First-principles data

compound; case; method; QTAIM charge of the reacting W atom at the transition state [e]; QTAIM charge of the reacting I atom at the transition state [e]; QTAIM charge of the reacting Hf atom at the transition state [e]; QTAIM charge of the reacting N atom at the transition state [e]
bare W(110); "reaction [I]* + HfCp(NMe2)3 → NMe2* + [I]Hf(C5H5)(NMe2)2 (HfCp(NMe2)3 = (cyclopentadienyl)tris(dimethylamido)hafnium) at a full inhibitor layer of iodoethane (bound by EtI → C2H4* + I* + ½ H2; 2.7 per nm²), 1.48 nm² cell"; r2SCAN+rVV10; 0.34; -0.47; 2.28; -1.17